| Formula | Space group | Method | Atomic volume [Å³/atom] |
|---|---|---|---|
| GaZnBa | P6_3/mmc, no. 194 | vdW-DF3-opt1 | 27.4 |